Calculated properties

At the r2SCAN+rVV10 shifted to the HSE06 gap level, HgAg₂GeTe₂Se₂ (space group C2) shows a refractive index at long wavelengths of 3.38, an electronic permittivity of 11.4, a refractive index at 589 nm of 3.28, a birefringence at long wavelengths of 0.154, a birefringence at 589 nm of 0.359 and an onset of direct absorption at 1 per μm of 0.63 eV.
At the r2SCAN+rVV10 shifted to the HSE06 gap level, C15H11ClO2 (space group P-1) shows a refractive index at long wavelengths of 1.83, an electronic permittivity of 3.37, a refractive index at 589 nm of 1.89, a birefringence at long wavelengths of 0.407, a birefringence at 589 nm of 0.474 and a Abbe number of 19.